MgPtZn (Amm2) | DFT (LDA) | electronic density of states near the Fermi level (within about 0.2 eV): 0.284 states/eV per atom
VPd (Pmma), +0.75% uniaxial strain along [100] | DFT-r2SCAN | electronic density of states near the Fermi level (within about 0.2 eV): 1.200 states/eV per atom | average band velocity magnitude at EF: 2.893 10⁵ m/s | energy relative to the unstrained structure: 0.714 meV atom⁻¹ | uniaxial stress (tension positive): 1.903 GPa
Ru3ZnAl4 (Pmmm) | WC | electronic density of states near the Fermi level (within about 0.2 eV): 0.333 states/eV per atom
Zr2CSb (P63/mmc, hexagonal) | HISS | electronic density of states near the Fermi level (within about 0.2 eV): 0.406 states/eV per atom
V2Pt (Fmmm) | DFT-PBEsol | electronic density of states near the Fermi level (within about 0.2 eV): 1.191 states/eV per atom | average band velocity magnitude at EF: 2.799 10⁵ m/s | ħω_p (directional average): 4.955 eV | ρ × λ (directional average): 6.917 10⁻¹⁶ Ω m²
VRu5 (Cmmm), on the lattice of VNi5 | DFT-r2SCAN | electronic density of states near the Fermi level (within about 0.2 eV): 0.775 states/eV per atom
MnCo5Sb (P4/mmm, tetragonal) | DFT-r2SCAN (remark: doubtful: it relaxed to a cell whose proportions differ from the given one's by over 8%) | electronic density of states near the Fermi level (within about 0.2 eV): 0.719 states/eV per atom | spin polarisation near the Fermi level: -49.16 % | elastic tensor component C11: 127.0 GPa | elastic tensor component C12: 157.5 GPa | elastic tensor component C13: 106.5 GPa | elastic tensor component C33: 209.9 GPa
MnFeAl2 (P4/mmm), +2% biaxial strain in the (100) plane | LDA (VWN) | electronic density of states near the Fermi level (within about 0.2 eV): 0.908 states/eV per atom | average band velocity magnitude at EF: 2.513 10⁵ m/s | spin polarisation near the Fermi level: -43.67 % | maximum site-projected spin moment: 2.159 μB
InAg2Bi (Pm, monoclinic), 8 GPa | DFT-HSE06 | electronic density of states near the Fermi level (within about 0.2 eV): 0.270 states/eV per atom | average band velocity magnitude at EF: 10.04 10⁵ m/s
Ni3PdIn4 (Im-3m) | DFT-PBEsol (remark: doubtful) | electronic density of states near the Fermi level (within about 0.2 eV): 0.406 states/eV per atom
PdNi2InSb (P3m1), at 2.5 GPa | AM05 | electronic density of states near the Fermi level (within about 0.2 eV): 0.517 states/eV per atom
HfZr2AlC4 (Pmmm) | DFT-HSE06 | electronic density of states near the Fermi level (within about 0.2 eV): 0.339 states/eV per atom